{"formula": "BF3 adsorbed on fluorinated anatase TiO2(101), with 5.2 terminal F and 5.2 bridging F per nm²", "case": "coverage 0.86 per nm², intact", "xc": "r2SCAN+rVV10", "shortest nonbonded distance from adsorbate B to surface F [Å]": 2.53, "largest change in B-F bond length on adsorption [Å]": 0.008}